AgBC<sub>4</sub>N<sub>4</sub> (P-43m), +1.6% biaxial strain in the (001) plane
functional: GGA-PBEsol
calculated VBM–CBM gap: 4.08 eV

ZrTiNbSb (I4/mmm)
functional: HISS
calculated VBM–CBM gap: 0.00 eV

K2PdS2 (Pbam)
functional: GGA-PBEsol
calculated VBM–CBM gap: 1.03 eV

Cr<sub>3</sub>IrN (Pm-3m)
functional: HSE12s
calculated VBM–CBM gap: 0.00 eV